Computed values

compound  method  result
the insertion of SnCl2 into H3Si-SiH3  OrbMol (a learned potential, on PBE0 structures)  ΔE‡_ins 162.33 kJ mol⁻¹; ΔEr -27.09 kJ mol⁻¹; S–T splitting of the inserting fragment 193.55 kJ mol⁻¹
selenium diffusion step across site 2 (Si–O–Si = 117°) of amorphous SiO2 network model B, following Si(IV)–O–Al with Al substituted for Si(IV)  PET-MAD (a learned potential)  reaction energy ΔE for the diffusion step -0.597 eV; migration energy 0.0542 eV
Sb-on-Ge defect in atomic layer 4 (site 3, next to 1 Ge and 3 Si atoms) of the Si0.5Ge0.5/amorphous Ti0.50(Si,Ge)0.50 junction, sample 6  HSE06+SOC  impurity segregation energy from the bulk -0.594 eV; electron barrier height shift -0.707 eV
Cu Σ3(110) twist GB containing a monovacancy on the large-volume site  LDA (CP2K, unrelaxed, minimal basis)  specific resistance γR 0.2488 fΩ m²
Al_Si at the a-Hf0.50Si0.50/Si contact (sample 2, plane 1, site 1, neighbours: 4 Hf, 3 Si)  PET-MAD (a learned potential, unrelaxed)  impurity segregation energy from the bulk -0.686 eV
Cu Σ5(310) GB + 2 O_i (sites 1, 2) + C_i (site 3)  PET-MAD (a learned potential)  segregation energy per defect -0.867 eV; grain boundary energy (GBE) -1.12 J m-2; excess volume ΔV/A 1.60 Å
a Σ3(112) grain boundary in Ir with P for its tight atom  LDA (SIESTA, on a learned potential's structure, single-ζ)  specific resistance γR 0.8155 fΩ m²
a Σ3(111) grain boundary in Ir with Si for its roomy atom, in a 2-fold cell  PET-MAD (a learned potential)  segregation energy per defect -0.0761 eV; excess volume ΔV/A 0.964 Å
carbon interstitial at site 3 (1 Ti and 4 Si neighbours) in an amorphous Ti0.50Si0.50 contact layer on silicon (sample 2)  r2SCAN (VASP, relaxed)  impurity segregation energy from the bulk -0.307 eV; electron barrier height shift 0.0398 eV; dopant-induced volume change 10.2 Å³
Sb hopping along Si⁰-Si²⁺-O at a thick Si(001)/SiO2 interface, model C (entry 30: Si-Si 2.33 Å, Si-O-Si 141°)  PET-MAD (a learned potential)  formation energy referenced to the atom in crystalline Si 3.59 eV; reaction energy ΔE for the diffusion step -0.935 eV
oxygen on Os_ML/Ir(111)  r2SCAN (our DFT code, four layers)  adsorption energy of oxygen at a coverage of 1/4 ML -2.72 eV; work function shift at 1/4 ML coverage -0.052 eV
Se_Si defect at film site 11 of Si/a-Ti0.50Si0.50 interface sample 28 (coordination environment: 7 Ti, 2 Si)  r2SCAN (VASP, relaxed)  impurity segregation energy from the bulk -0.97 eV; electron barrier height shift 0.00298 eV; dopant-induced volume change 2.60 Å³
P in a void of the film (site 2, with 2 Ti, 3 Ge and 2 Si as neighbours) at a contact of amorphous Ti0.50(Si,Ge)0.50 on Si0.5Ge0.5, sample 21  r2SCAN (VASP, relaxed)  impurity segregation energy from the bulk -1.37 eV; electron barrier height shift 0.0791 eV; dopant-induced volume change 17.1 Å³
a Σ5(210) grain boundary in Co with S for its roomy atom  PET-OMATPES (a learned potential)  segregation energy per defect -1.45 eV; grain boundary energy (GBE) -0.186 J m-2; excess volume ΔV/A 1.75 Å
Σ11(113) Rh grain boundary with C segregated to interstitial site 1  r2SCAN (our DFT code, on a learned potential's structure, coarse mesh)  segregation energy per defect 0.0122 eV; grain boundary energy (GBE) 0.515 J m-2
vacancy-containing Ru (10-11) grain boundary (large-volume Ru site vacant)  r2SCAN (our DFT code, on a learned potential's structure, mesh ang: 32)  segregation energy per defect -0.00167 eV; grain boundary energy (GBE) 4.08 J m-2